First-principles data

crystal; symmetry; theory; formation energy from the elements [eV/atom]
RuBr2; No. 164; rev-vdW-DF2; -0.08